First-principles data

compound & space group & system & functional & remark & result \\
\hline
wurtzite CdSe & - & biaxially strained by -1.2% in the (0001) plane & PET-OMAD-S (machine-learned potential) & without LO-TO splitting & highest Γ-point phonon frequency 186 1/cm \\
KZnLaH₆ & P3m1 & +1.5% shear, axes [0001] and [11̄00] & DFT (PBEsol) & - & average nearest-neighbour interatomic distance 1.960 Å; shortest H–neighbor distance in the first coordination shell 1.784 Å; distance from H to its farthest first-shell neighbor 1.845 Å \\
rock-salt CdTe & Fm-3m & - & WC & - & average DOS within approximately ±0.2 eV of the Fermi level 0.437 states/eV per atom; mean Fermi velocity ⟨v_F⟩ 5.897 10⁵ m/s \\
Ru₄PtNi₃ & P4/mmm & - & DFT (PBEsol) & - & atomic volume 12 Å^3/atom \\